r2SCAN+rVV10 predicts that one molecule of HCl on a pristine free-standing double layer of hexagonal SiO2 (trapped in its well within the hole) has a widening of the pore, nearest-O in-plane shift away from the guest, averaged of -0.01 Å and a widening of the pore, nearest-Si in-plane shift away from the guest, averaged of 0.02 Å.
r2SCAN+rVV10 gives one HCl molecule on free-standing nanoporous graphene (a C10 unit of two fused rings removed, 8 edge atoms each passivated by one H) (at the transition state for permeation) a widening of the pore, nearest-H in-plane shift away from the guest, averaged of 0.15 Å and a widening of the pore, nearest-C in-plane shift away from the guest, averaged of 0.07 Å.
r2SCAN+rVV10 gives H2O (one molecule) on free-standing 1H-MoS2 monolayer with a ring pore of three Mo and three S columns (at the transition state for permeation) (remark: the gas bonds to the opening on its way, and may stay there; the molecule can also react with the sheet) an aperture widening (avg. in-plane shift of nearest atoms away from guest) of 0.00 Å, a displacement of the most displaced sheet atom of 0.05 Å, a net spin moment of 0.00 μB, a magnitude of the largest atomic moment opposing the main one, in its PAW sphere of 0.54 μB and a largest on-site moment in the PAW sphere, magnitude of 0.54 μB.